Calculated properties

compound	case	method	remark	binding energy (positive if bound) relative to interstitial H 5.0 Å into the 4H-SiC (Fermi level at the VBM of 4H-SiC) [eV]	binding energy (positive if bound) relative to interstitial H 5.0 Å into the 4H-SiC (Fermi level at mid-gap of 4H-SiC) [eV]	binding energy (positive if bound) relative to interstitial H 5.0 Å into the 4H-SiC (Fermi level at the CBM of 4H-SiC) [eV]
C dangling bond with three Si neighbors and an added H atom near the polar 4H-SiC/SiO2 interface in model 3	depth 0.9 Å in the 4H-SiC, SiO2 on C-face (000-1), interface 2	r2SCAN	one site in one model; a lower structure may be missing; the same calculation in HSE06 missed its lab check	2.87	4.17	1.96